ordered Sr1.5Ca1.5AuZn0.5Hg0.5 (Amm2, No. 38), -1.2% biaxial strain in the (001) plane
functional: PBEsol
E_strain: 1.639 meV per atom
mean in-plane stress σ∥ (positive = tensile): -0.712 GPa

stannite-type CZTSe, -0.8% uniaxial strain along [100]
functional: PBE
E_strain: 0.200 meV per atom
uniaxial normal stress (compression negative): -0.313 GPa

β-Sn (I41/amd), +3% biaxial strain in the (001) plane, other dimensions held
functional: GFN1-xTB (tight binding)
E_strain: 31.19 meV per atom
mean in-plane stress σ∥ (positive = tensile): 6.805 GPa

Ta2Nb2WC5 (R-3m, No. 166), +2% biaxial strain in the (0001) plane
functional: PBEsol
E_strain: 15.22 meV per atom
mean in-plane stress σ∥ (positive = tensile): 11.66 GPa

Sr2ScTaO6 (C2/c), +1.5% biaxial strain in the (001) plane, other dimensions held
functional: r2SCAN+D3(BJ)
E_strain: 6.997 meV per atom
mean in-plane stress σ∥ (positive = tensile): 5.654 GPa

ordered LuSc0.5In0.5N2 (I-4m2, No. 119), -0.75% biaxial strain in the (110) plane
functional: MACE-MPA-0 (machine-learned potential)
E_strain: 1.976 meV per atom
mean in-plane stress σ∥ (positive = tensile): -3.373 GPa

Al3P2As (P3m1, No. 156), +0.75% uniaxial strain along [0001]
functional: PBEsol
E_strain: 0.492 meV per atom
uniaxial normal stress (compression negative): 1.038 GPa

LuGa3O6 (Cm), +1.2% biaxial strain in the (010) plane
functional: SevenNet-0 (machine-learned potential)
E_strain: 2.792 meV per atom
mean in-plane stress σ∥ (positive = tensile): 3.060 GPa

hcp zinc, +1% uniaxial strain along [0001]
functional: PBEsol
remark: doubtful
E_strain: 0.667 meV per atom

ReMoO6 (P4/mmm, No. 123), +1% biaxial strain in the (001) plane
functional: CHGNet 0.3.0 (machine-learned potential)
E_strain: 4.187 meV per atom
mean in-plane stress σ∥ (positive = tensile): 4.535 GPa

Ag3AuCu2Sn2 (Amm2, No. 38), -1.5% biaxial strain in the (001) plane
functional: PET-OMat-S (machine-learned potential)
E_strain: 2.121 meV per atom
mean in-plane stress σ∥ (positive = tensile): -1.213 GPa

chalcopyrite CuTlSe2, -2.25% biaxial strain in the (110) plane, other dimensions held
functional: PET-OMAD-S (machine-learned potential)
E_strain: 10.51 meV per atom
mean in-plane stress σ∥ (positive = tensile): -3.139 GPa

Nb4CN3 (Imm2, No. 44), +3.6% uniaxial strain along [010], other dimensions held
functional: MACE-MPA-0 (machine-learned potential)
E_strain: 27.55 meV per atom
uniaxial normal stress (compression negative): 21.28 GPa

cubic perovskite barium stannate, +0.5% uniaxial strain along [111]
functional: CHGNet 0.3.0 (machine-learned potential)
E_strain: 0.143 meV per atom
uniaxial normal stress (compression negative): 0.631 GPa

Ge3Si5 (Pmm2), +4.5% biaxial strain in the (001) plane
functional: PBEsol
E_strain: 36.83 meV per atom
mean in-plane stress σ∥ (positive = tensile): 5.859 GPa

hexagonal lanthanum chloride, -2.4% biaxial strain in the (0001) plane, other dimensions held
functional: LDA
E_strain: 7.602 meV per atom
mean in-plane stress σ∥ (positive = tensile): -2.116 GPa

CeYCo4Si4 (C2/m, No. 12), +2% biaxial strain in the (001) plane, other dimensions held
functional: LDA
E_strain: 12.71 meV per atom
mean in-plane stress σ∥ (positive = tensile): 7.064 GPa

HfZr5N6 (C2/m, No. 12), -1% biaxial strain in the (100) plane
functional: PET-OMAD-S (machine-learned potential)
E_strain: 3.424 meV per atom
mean in-plane stress σ∥ (positive = tensile): -4.794 GPa

brannerite-type zinc metavanadate, -1.6% biaxial strain in the (001) plane
functional: PBEsol
E_strain: 3.383 meV per atom
mean in-plane stress σ∥ (positive = tensile): -2.966 GPa

In2AlAs2Sb (Imm2), +2.4% uniaxial strain along [001], other dimensions held
functional: r2SCAN
E_strain: 4.213 meV per atom
uniaxial normal stress (compression negative): 1.961 GPa

HfZrCN (P2/m, No. 10), -1.5% uniaxial strain along [001]
functional: MACE-MPA-0 (machine-learned potential)
E_strain: 3.830 meV per atom
uniaxial normal stress (compression negative): -6.669 GPa

NiAgAl3 (P3m1, No. 156), +3.6% biaxial strain in the (0001) plane, other dimensions held
functional: PET-OMAD-S (machine-learned potential)
E_strain: 30.51 meV per atom
mean in-plane stress σ∥ (positive = tensile): 8.089 GPa

SiO2 (Pccn), +1.6% biaxial strain in the (100) plane
functional: non-SCC DFTB (tight binding)
E_strain: 4.268 meV per atom
mean in-plane stress σ∥ (positive = tensile): 3.285 GPa

2H-tungsten diselenide, -2% biaxial strain in the (0001) plane
functional: GFN1-xTB (tight binding)
E_strain: 9.943 meV per atom
mean in-plane stress σ∥ (positive = tensile): -4.380 GPa

InAl2As3 (C222, No. 21), +1.6% uniaxial strain along [010], other dimensions held
functional: MACE-MPA-0+D3(BJ) (machine-learned potential)
E_strain: 1.847 meV per atom
uniaxial normal stress (compression negative): 1.492 GPa

lithium gallate (LiGaO2) (P4/mmm, No. 123), -0.8% uniaxial strain along [001]
functional: LAK
E_strain: 1.230 meV per atom
uniaxial normal stress (compression negative): -4.309 GPa

ZnCl2 (Pna21), -2.4% uniaxial strain along [010]
functional: PBEsol
E_strain: 0.569 meV per atom
uniaxial normal stress (compression negative): -0.178 GPa

Pb2SnSSe2 (Immm, No. 71), -1.5% uniaxial strain along [100]
functional: PET-OMat-S (machine-learned potential)
E_strain: 0.869 meV per atom
uniaxial normal stress (compression negative): -0.650 GPa

ordered Ga0.25Al0.75N (P-43m, No. 215), -3% biaxial strain in the (001) plane
functional: PBE
E_strain: 18.22 meV per atom
mean in-plane stress σ∥ (positive = tensile): -8.995 GPa

Mg2CdHg3O6 (R3, No. 146), +2% biaxial strain in the (0001) plane, other dimensions held
functional: PBEsol
E_strain: 6.726 meV per atom
mean in-plane stress σ∥ (positive = tensile): 3.442 GPa

Cu3Zn2 (R-3m), +4.5% biaxial strain in the (0001) plane, other dimensions held
functional: PBE
E_strain: 34.54 meV per atom
mean in-plane stress σ∥ (positive = tensile): 8.395 GPa

niobium phosphide (NbP) (I4_1md, No. 109), -1% biaxial strain in the (001) plane
functional: r2SCAN
E_strain: 4.056 meV per atom
mean in-plane stress σ∥ (positive = tensile): -3.865 GPa